First-principles data

HSE06 hybrid DFT predicts that Hf on Al's site next to Zn on Al's site in wurtzite AlN (space group P63mc) (charge +1, spin 1/2, about Cs symmetry, nucleus: N with 4 Al at 1.89 to 1.90 Å, 2.92 Å from the atom with the most spin) has a ¹⁴N Fermi contact hyperfine constant of 2.64 MHz, an axial part b of the ¹⁴N hyperfine interaction (A∥ = a_iso + 2b) of 2.74 MHz, a CQ(¹⁴N) of 0.34 MHz, a η of 0.08, a Voronoi atomic spin population ρ of 0.048 electrons and a net s-electron spin within the atom's projector augmented-wave sphere of 0.002 electrons.
HSE06 hybrid DFT gives the B_N–Si_B complex in h-BN (space group P6_3/mmc, no. 194) (at the measured lattice, charge 0, spin 1/2, about Cs symmetry, nucleus: N with 3 B at 1.43 to 1.46 Å, 2.54 Å from the atom with the most spin, mean of 2 alike) a ¹⁴N Fermi contact hyperfine constant of 1.81 MHz, an axial part b of the ¹⁴N hyperfine interaction (A∥ = a_iso + 2b) of 1.33 MHz, a Voronoi atomic spin population ρ of 0.024 electrons, a net s-electron spin within the atom's projector augmented-wave sphere of 0.001 electrons and a Np↑ − Np↓ in the atom's PAW sphere of 0.015 electrons.
r2SCAN on HSE06 geometries gives F on N's site next to Li on Ga's site in wurtzite GaN (space group P63mc) (charge +1, spin 1/2, about Cs symmetry, nucleus: N with 3 Ga at 1.94 to 1.95 Å and 1 Li at 2.37 Å, with the most spin) (remark: in a test radical the isotropic part was over 25% off the all-electron value) a ¹⁴N Fermi contact hyperfine constant of 46.2 MHz and an axial part b of the ¹⁴N hyperfine interaction (A∥ = a_iso + 2b) of 31.9 MHz.